DFT results

A neutral B atom on Ga's site in clean GaAs(001)-c(4×4)β (1.28 nm² cell) was studied in rev-vdW-DF2//r2SCAN+rVV10 (remark: r2SCAN+rVV10 missed its lab check), where its energy change on moving the solute from the ninth to the third atomic layer (negative if favourable) equals -0.70 eV, its ΔE(9→5) for segregation between atomic layers (negative if favourable) equals -0.07 eV and its segregation energy from the ninth to the seventh atomic layer (negative if favourable) equals -0.06 eV.